DFT (LDA) predicts that ordered Mg0.2Zn0.8Se(100) surface in I-4, tetragonal (4.5 Å film) (remark: doubtful: it includes the strain energy of another functional's geometry) has an E_surf of 0.68 J/m2.
BLYP predicts that the (100) surface of TaIr in Pmma (20.6 Å film) has a WF of 3.60 eV.
DFT-r2SCAN predicts that a neutral copper interstitial in In6NPAs4 in Pm, monoclinic (24-atom cell, from the pure elements) has a ΔEf of 0.99 eV.
DFT-PBEsol gives the (001) surface of Au6CuIn2 in P42/mnm (8.0 Å film) an E_surf of 1.15 J/m2.
HISS predicts that CsLaSTe(11-20) surface in R3m, rhombohedral (4.5 Å film) has a calculated bandgap of 3.47 eV.
HISS gives Na2Li2NpO5 in Cm, monoclinic a mean atomic volume of 11.5 Å³/atom.
MS0 gives Sr2Ca3Bi2O2 in P-4m2, tetragonal a mean atomic volume of 26.5 Å³/atom.
vdW-DF-C09 gives a neutral cobalt-on-molybdenum antisite defect (next to 2 Co, 10 Mo and 2 Ti) in TiMo6Co in C2/m, monoclinic (24-atom cell, from the pure elements) (remark: doubtful: it includes the strain energy of another functional's geometry) a ΔEf of 0.48 eV.
DFT-HSE06 predicts that La3CoAl3Sn2 in P31m, trigonal has a density of states N(E) averaged over approximately EF ± 0.4 eV of 0.313 states/eV per atom.
rev-vdW-DF2 gives a neutral Cu-on-Si antisite in Sc3Cu4Si2 in P-62m (27-atom cell) a density of states N(E) averaged over approximately EF ± 0.4 eV of 0.616 states/eV per atom.
DFT-r2SCAN predicts that an ultrathin sheet of cobalt dioxide (CoO2) in R-3m, rhombohedral (1 layer) has a WF of 8.01 eV.
r²SCAN+D3(BJ) predicts that α-cristobalite germanium dioxide(001) surface in P41212, tetragonal (5.4 Å film) has a conduction band minimum below the vacuum level of 5.61 eV.